{"compound": "amorphous Ga-Zn-O with Ga:Zn = 1:1", "system": "Ga atom (neighbours O at 1.82, 1.83, 1.86 and 1.90 Å; nearest metal Ga at 3.10 Å; 4.42 Å from the defect) at an O vacancy holding one H (charge 0; as H on metal; the missing O was bonded to 2 Ga and 1 Zn; nearest metals Ga at 1.6 Å, Ga at 1.9 Å, Zn at 2.5 Å, Zn at 3.0 Å and Zn at 3.3 Å)", "method": "HSE06 on r²SCAN geometries", "remark": "a learned potential made the glass; this form is never the stable one in HSE06", "integrated s spin density within the atom's PAW sphere [electrons]": 0.001, "atomic p spin population (PAW sphere) [electrons]": 0.001, "d contribution to the atomic spin moment inside the PAW sphere [electrons]": 0.001}
{"compound": "amorphous-phase InGaZnO4", "system": "Ga atom (neighbours O at 1.83, 1.86, 1.86 and 1.88 Å; nearest metal Zn at 3.08 Å; 4.58 Å from the defect) at an O vacancy (charge +1; the missing O was bonded to 1 In and 3 Zn; nearest metals Zn at 1.9 Å, Zn at 2.1 Å, In at 2.1 Å, Zn at 2.5 Å and Ga at 3.3 Å)", "method": "LAK on r²SCAN geometries", "remark": "a learned potential made the glass; it may ionize in a larger cell; this form is never the stable one in HSE06", "integrated s spin density within the atom's PAW sphere [electrons]": 0.007, "atomic p spin population (PAW sphere) [electrons]": 0.005, "d contribution to the atomic spin moment inside the PAW sphere [electrons]": 0.001}
{"compound": "amorphous Ga2O3", "system": "Ga atom (neighbours O at 1.86, 1.86 and 1.92 Å; nearest metal Ga at 2.76 Å; 2.95 Å from the defect) with the most spin in its sphere at an O vacancy holding one H (charge 0; as H on metal; the missing O was bonded to 3 Ga; nearest metals Ga at 1.9 Å, Ga at 2.0 Å, Ga at 3.0 Å, Ga at 3.0 Å and Ga at 3.0 Å)", "method": "r²SCAN", "remark": "a learned potential made the glass; this form is never the stable one in HSE06", "integrated s spin density within the atom's PAW sphere [electrons]": 0.170, "atomic p spin population (PAW sphere) [electrons]": 0.115, "d contribution to the atomic spin moment inside the PAW sphere [electrons]": 0.005}
{"compound": "amorphous In-Zn-O with In:Zn = 1:5", "system": "In atom (neighbours O at 2.09, 2.13, 2.16, 2.19 and 2.24 Å; nearest metal Zn at 2.97 Å; 3.26 Å from the defect) at interstitial H (charge 0; as H on metal; nearest metals Zn at 1.6 Å, Zn at 1.8 Å, In at 2.7 Å, Zn at 2.9 Å and Zn at 2.9 Å)", "method": "LAK on r²SCAN geometries", "remark": "a learned potential made the glass; the structure isn't a minimum in HSE06; this form is never the stable one in HSE06", "integrated s spin density within the atom's PAW sphere [electrons]": -0.002, "atomic p spin population (PAW sphere) [electrons]": -0.002, "d contribution to the atomic spin moment inside the PAW sphere [electrons]": 0.000}
{"compound": "amorphous InGaZnO_x (In/Ga/Zn molar ratio 1/3/6)", "system": "O atom (neighbours Ga at 1.84 Å (which has 4 O), Zn at 1.88 Å (3 O), Zn at 1.97 Å (5 O); 2.45 Å from the defect) at interstitial H (charge 0; as H on metal; nearest metals Zn at 1.7 Å, Zn at 1.7 Å, Ga at 2.8 Å, Zn at 2.8 Å and Zn at 3.1 Å)", "method": "LAK on r²SCAN geometries", "remark": "a learned potential made the glass; the structure isn't a minimum in HSE06; this form is never the stable one in HSE06", "integrated s spin density within the atom's PAW sphere [electrons]": 0.003, "atomic p spin population (PAW sphere) [electrons]": 0.108}
{"compound": "amorphous InGaZnO_x (In/Ga/Zn molar ratio 4/2/3)", "system": "O atom (neighbours Zn at 1.91 Å (which has 4 O), Zn at 1.92 Å (4 O), Zn at 2.01 Å (4 O), Zn at 2.02 Å (5 O); 2.46 Å from the defect) at interstitial H (charge 0; as H on metal; nearest metals Zn at 1.8 Å, In at 2.0 Å, Zn at 3.1 Å, In at 3.1 Å and Zn at 3.1 Å)", "method": "HSE06 on r²SCAN geometries", "remark": "a learned potential made the glass; the structure isn't a minimum in HSE06; this form is never the stable one in HSE06", "integrated s spin density within the atom's PAW sphere [electrons]": 0.003, "atomic p spin population (PAW sphere) [electrons]": 0.067}
{"compound": "amorphous Ga-Zn-O with Ga:Zn = 1:2", "system": "Zn atom (neighbours O at 1.90, 1.90, 1.98 and 2.22 Å; nearest metal Ga at 2.84 Å; 4.76 Å from the defect) at an O vacancy (charge +1; the missing O was bonded to 1 Ga and 2 Zn; nearest metals Ga at 1.7 Å, Zn at 2.0 Å, Zn at 2.3 Å, Ga at 3.2 Å and Ga at 3.5 Å)", "method": "HSE06 on r²SCAN geometries", "remark": "a learned potential made the glass; this form is never the stable one in HSE06", "integrated s spin density within the atom's PAW sphere [electrons]": 0.004, "atomic p spin population (PAW sphere) [electrons]": 0.004, "d contribution to the atomic spin moment inside the PAW sphere [electrons]": 0.002}
{"compound": "amorphous In-Ga-O with In:Ga = 1:2", "system": "In atom (neighbours O at 2.06, 2.10, 2.31 and 2.32 Å; nearest metal Ga at 3.06 Å; 2.08 Å from the defect) at an O vacancy (charge +1; the missing O was bonded to 2 In and 1 Ga; nearest metals Ga at 1.9 Å, In at 2.1 Å, In at 2.4 Å, Ga at 3.0 Å and Ga at 3.4 Å)", "method": "r²SCAN", "remark": "a learned potential made the glass; this form is never the stable one in HSE06", "integrated s spin density within the atom's PAW sphere [electrons]": 0.065, "atomic p spin population (PAW sphere) [electrons]": 0.041, "d contribution to the atomic spin moment inside the PAW sphere [electrons]": 0.007}
{"compound": "amorphous Ga-Zn-O with Ga:Zn = 5:1", "system": "Ga atom (neighbours O at 1.82, 1.83 and 1.89 Å; nearest metal Ga at 2.66 Å; 4.67 Å from the defect) with the most spin in its sphere at an O vacancy holding one H (charge 0; as H on metal; the missing O was bonded to 2 Ga and 2 Zn; nearest metals Zn at 1.8 Å, Ga at 1.9 Å, Zn at 2.2 Å, Ga at 2.3 Å and Ga at 3.2 Å)", "method": "r²SCAN", "remark": "a learned potential made the glass; this form is never the stable one in HSE06", "integrated s spin density within the atom's PAW sphere [electrons]": 0.082, "atomic p spin population (PAW sphere) [electrons]": 0.103, "d contribution to the atomic spin moment inside the PAW sphere [electrons]": 0.017}
{"compound": "amorphous In-Ga oxide (In:Ga = 2:1)", "system": "Ga atom (neighbours O at 1.82, 1.86 and 1.96 Å; nearest metal In at 2.84 Å; 2.68 Å from the defect) with the most spin in its sphere at an O vacancy holding one H (charge 0; as H on metal; the missing O was bonded to 2 In and 1 Ga; nearest metals In at 1.9 Å, In at 2.0 Å, Ga at 2.7 Å, In at 3.4 Å and In at 3.6 Å)", "method": "HSE06 on r²SCAN geometries", "remark": "a learned potential made the glass; it may ionize in a larger cell; this form is never the stable one in HSE06", "integrated s spin density within the atom's PAW sphere [electrons]": 0.117, "atomic p spin population (PAW sphere) [electrons]": 0.125, "d contribution to the atomic spin moment inside the PAW sphere [electrons]": 0.011}
{"compound": "amorphous InGaZnO_x (In/Ga/Zn molar ratio 1/2/1)", "system": "In atom (neighbours O at 2.05, 2.09, 2.21, 2.23 and 2.35 Å; nearest metal Ga at 2.97 Å; 5.24 Å from the defect) at an O vacancy holding one H (charge 0; as H on metal; the missing O was bonded to 1 In, 2 Ga and 1 Zn; nearest metals Ga at 1.7 Å, In at 1.8 Å, Ga at 2.1 Å, Zn at 2.6 Å and Zn at 3.6 Å)", "method": "LAK on r²SCAN geometries", "remark": "a learned potential made the glass; this form is never the stable one in HSE06", "integrated s spin density within the atom's PAW sphere [electrons]": 0.005, "atomic p spin population (PAW sphere) [electrons]": 0.003, "d contribution to the atomic spin moment inside the PAW sphere [electrons]": 0.000}
{"compound": "amorphous In-Ga oxide (In:Ga = 3:1)", "system": "O atom (neighbours Ga at 1.80 Å (which has 3 O), In at 2.20 Å (6 O), In at 2.22 Å (6 O); 2.91 Å from the defect) at an O vacancy (charge +1; the missing O was bonded to 1 In and 2 Ga; nearest metals Ga at 1.7 Å, In at 2.1 Å, Ga at 2.4 Å, Ga at 2.7 Å and Ga at 3.5 Å)", "method": "HSE06 on r²SCAN geometries", "remark": "a learned potential made the glass; this form is never the stable one in HSE06", "integrated s spin density within the atom's PAW sphere [electrons]": 0.006, "atomic p spin population (PAW sphere) [electrons]": 0.103}